First-principles data

Task: estimate the PBE+D3(BJ) result for PtSSe [Cm, No. 8] (Cm order).
Answer: formation energy -0.42 eV/atom